First-principles data

Within hybrid DFT (HSE06), a C dangling bond (backed by three Si) with added SH near the interface of Al2O3 on 4H-SiC(0001) (1.1 Å into the 4H-SiC from interface 2, the C face, (000-1), of 4H-SiC against Al2O3) (remark: one site in one model; the passivant doesn't stay bonded at the defect; the defect moves or rebonds away from this site; its depth differs with its charge; this method missed its lab check) is found to have an isotropic C-13 HFC of the atom with the most spin, q = -1 of 141.7 MHz.